Simulation summary

Cs$_{2}$CeW$_{3}$O$_{12}$ (R$\bar{3}$m) by r²SCAN shifted to the HSE06 gap → refractive index n (λ → ∞) 2.15, high-frequency dielectric constant 4.64, n at 589 nm 2.25, static electronic birefringence 0.095, double refraction for 589 nm light 0.111, Abbe coefficient 16
Eu2GeRuO8 (P1) by r²SCAN shifted to the HSE06 gap → refractive index n (λ → ∞) 2.40, high-frequency dielectric constant 5.78, n at 589 nm 2.87, static electronic birefringence 0.201, double refraction for 589 nm light 0.416, threshold energy for direct absorption of 1 per micrometer 2.38 eV
VIBr (P21/m) by r²SCAN+U+rVV10 shifted to the HSE06 gap → refractive index n (λ → ∞) 2.06, high-frequency dielectric constant 4.22, n at 589 nm 2.12, static electronic birefringence 0.071, double refraction for 589 nm light 0.083, Abbe coefficient 24
Bi$_{2}$Au$_{5}$F$_{21}$ (P$\bar{1}$) by r²SCAN shifted to the HSE06 gap → refractive index n (λ → ∞) 1.77, high-frequency dielectric constant 3.12, n at 589 nm 1.81, static electronic birefringence 0.091, double refraction for 589 nm light 0.101, Abbe coefficient 24
K$_{2}$NpSbO$_{6}$ (Fm$\bar{3}$m) by r²SCAN shifted to the HSE06 gap → refractive index n (λ → ∞) 1.97, high-frequency dielectric constant 3.88, n at 589 nm 2.03, threshold energy for direct absorption of 1 per micrometer 2.66 eV, calculated optical absorption onset relative to E$_{g}$ 0.56 eV, threshold energy for direct absorption of 10 per micrometer 4.56 eV
Cs$_{2}$Pb(OH)$_{6}$ (R$\bar{3}$) by r²SCAN shifted to the HSE06 gap → refractive index n (λ → ∞) 1.71, high-frequency dielectric constant 2.91, n at 589 nm 1.74, static electronic birefringence 0.009, double refraction for 589 nm light 0.011, Abbe coefficient 31
Cs$_{2}$K$_{2}$B$_{10}$O$_{17}$ (C2/c) by r²SCAN shifted to the HSE06 gap → refractive index n (λ → ∞) 1.54, high-frequency dielectric constant 2.38, n at 589 nm 1.55, static electronic birefringence 0.054, double refraction for 589 nm light 0.056, Abbe coefficient 79
C$_{3}$H$_{5}$N (Pnma) by r²SCAN+rVV10 shifted to the HSE06 gap → refractive index n (λ → ∞) 1.57, high-frequency dielectric constant 2.46, n at 589 nm 1.58, static electronic birefringence 0.220, double refraction for 589 nm light 0.232, Abbe coefficient 58
Na$_{5}$NdW$_{4}$O$_{16}$ (I4$_{1}$/a) by r²SCAN shifted to the HSE06 gap → refractive index n (λ → ∞) 1.82, high-frequency dielectric constant 3.32, n at 589 nm 1.85, static electronic birefringence 0.004, double refraction for 589 nm light 0.004, Abbe coefficient 39 [experimental value: refractive index 1.75 (tetragonal)]
NiAlF5 (Immm) by r²SCAN+U shifted to the HSE06 gap → refractive index n (λ → ∞) 1.44, high-frequency dielectric constant 2.07, n at 589 nm 1.44, static electronic birefringence 0.026, double refraction for 589 nm light 0.028, Abbe coefficient 92
Sr$_{2}$CeZnS$_{5}$ (Cmc2$_{1}$) by r²SCAN shifted to the HSE06 gap → refractive index n (λ → ∞) 2.38, high-frequency dielectric constant 5.66, n at 589 nm 2.61, static electronic birefringence 0.113, double refraction for 589 nm light 0.180, threshold energy for direct absorption of 1 per micrometer 2.28 eV
NaMnNpBr6 (P-31c) by r²SCAN+U+rVV10 shifted to the HSE06 gap → refractive index n (λ → ∞) 1.81, high-frequency dielectric constant 3.27, n at 589 nm 1.84, static electronic birefringence 0.048, double refraction for 589 nm light 0.056, Abbe coefficient 35